According to GGA-PBE, Al4SSeTe2 in Pm has a min. Al–1NN distance of 2.344 Å and a distance from aluminum to the furthest atom in its first coordination sphere of 2.683 Å.

According to SevenNet-l3i5 (machine-learned potential), AlO6Sc3 in R3 has a formation energy per atom of -3.35 eV per atom.

At the HSE06@PBE level, Ba2STe in R-3m (-1.5% biaxial strain in the (0001) plane) shows a calculated lowest direct bandgap of 2.585 eV.

According to RPBE+D3(BJ), AlAs3Ga2 in P3m1 has a conduction-band effective mass of 0.06 m0.